Computed values

clausthalite (PbSe), uniaxial [111] strain of -3%, laterally clamped | mBJ | calculated E_gap: 0.74 eV; vs observed: unstrained PbSe (Fm-3m): band gap = 0.27 eV (approximate)
CsKBr2 in P-3m1, +1.5% biaxial strain in the (0001) plane, other dimensions held | r2SCAN | E_strained − E_unstrained: 1.378 meV per atom | mean in-plane normal stress in the tension-positive convention: 0.403 GPa
Ta₆CN₂ in P312, trigonal | PET-OMAD-S (machine-learned potential) | average volume per atom: 13.2 Å³/atom
SnSi4Ge5 in I-4m2 | PBEsol | lowest q = 0 optical phonon frequency ν_opt (minus sign if imaginary): 50.73 cm-1
In4GaPSb4 in Cm | rSCAN (remark: doubtful: it includes the strain energy of another functional's geometry) | formation energy: -0.24 eV atom⁻¹
Ca5Ni2VO10 in I4/mmm | PBE+U | formation energy: -2.40 eV atom⁻¹
ordered Sc₀.₅In₀.₅N in Cmmm, orthorhombic | PET-OMat-S (machine-learned potential) | formation energy: -0.81 eV atom⁻¹
Si5C3 in Pm, -1% uniaxial strain along [100] | MEAM (force field) | E_strained − E_unstrained: 0.859 meV per atom | axial stress under uniaxial loading (tensile positive): -2.187 GPa
TaSi3C2Ge2 in P3m1 | PBEsol | near-Fermi-level density of states (DOS, window half-width ≈ 0.2 eV): 0.241 states/eV per atom
ScCdInO4 in Imma, +1.5% uniaxial strain along [100] | PBE | average volume per atom: 14.1 Å³/atom
Ni2GeSi in Pmn21, -1% biaxial strain in the (010) plane | vdW-DF-C09 | near-Fermi-level density of states (DOS, window half-width ≈ 0.2 eV): 0.300 states/eV per atom | E_strained − E_unstrained: 1.528 meV per atom | mean in-plane normal stress in the tension-positive convention: -1.893 GPa
Ba₃HfTi₂O₉ in P4/mmm, tetragonal, -1% uniaxial deformation along [001] | PBE | E_strained − E_unstrained: 1.204 meV per atom | axial stress under uniaxial loading (tensile positive): -2.646 GPa
NiPdGe in P4/nmm, tetragonal, constrained to the IrPdGe lattice | WC | near-Fermi-level density of states (DOS, window half-width ≈ 0.2 eV): 0.232 states/eV per atom
Au₈O₃S in P4̄2m, tetragonal, (001) in-plane biaxial strain of -0.8% | LDA | directional harmonic mean hole mass ⟨1/mh*⟩⁻¹: 0.656 m0
CsAgO in I4/mmm, tetragonal, constrained to the RbAgO lattice | HSE06@PBE | calculated E_gap: 2.79 eV
NbMoV₂O₈ in Pmmm, orthorhombic, (001) in-plane biaxial strain of -0.8% | PBE | near-Fermi-level density of states (DOS, window half-width ≈ 0.4 eV): 0.514 states/eV per atom | spin polarization around the Fermi energy: 58.71 % | largest on-site spin moment: 1.241 Bohr magnetons | E_strained − E_unstrained: 2.436 meV per atom | mean in-plane normal stress in the tension-positive convention: -4.217 GPa
In4AlP3As2 in R3m, -0.8% biaxial strain in the (0001) plane | r2SCAN+rVV10 | calculated direct band gap: 0.686 eV
TlO₄Cl in F4̄3m, cubic, (001) in-plane biaxial strain of -1.5% | PBE | me*: 0.80 m0
GaB₅N₄P₂ in Amm2, orthorhombic, P = 4.5 GPa | PBE+D3(BJ) | lattice parameter a: 6.015 Å | b: 2.801 Å | c: 15.05 Å | ρ: 3.167 g/cc | nearest-neighbor distance averaged over all atoms: 1.564 Å
ordered In₀.₅Ga₀.₅AlSe₃ in P3̄m1, trigonal, (101̄0) in-plane biaxial strain of +3% | PBE+D3(BJ) | c: 18.88 Å | ρ: 4.864 g/cc | nearest-neighbor distance averaged over all atoms: 2.523 Å | minimum distance from Al to its nearest neighbors: 2.383 Å | largest Al–ligand distance in the first coordination shell: 2.464 Å | strain along the (101̄0) plane normal: -2.678 %
ordered ZnS₀.₅Se₀.₅ in R3m, rhombohedral | SevenNet-0 (machine-learned potential) | average volume per atom: 21.9 Å³/atom
SbIn in C2/m, monoclinic | PBE+D3(BJ) | near-Fermi-level density of states (DOS, window half-width ≈ 0.2 eV): 0.521 states/eV per atom | mean Fermi velocity ⟨vF⟩: 11.65 10⁵ m/s
Sc₃CoBC₃ in Cm, monoclinic, +1.5% uniaxial deformation along [100] | PBE | largest Co–ligand distance in the first coordination shell: 2.211 Å | mean strain normal to the load axis: -0.339 %
YLaSi₂O₇ in C2, monoclinic | MACE-MPA-0 (machine-learned potential) | arithmetic mean of the Voigt and Reuss shear moduli: 46.72 GPa | VRH Young's modulus: 124.1 GPa | Voigt-Reuss-Hill Poisson ratio ν_VRH: 0.329 | longitudinal sound speed in the polycrystalline material: 6.568 km s⁻¹ | polycrystalline transverse sound velocity: 3.319 km s⁻¹ | elastic-constant Debye temperature TD: 458.6 K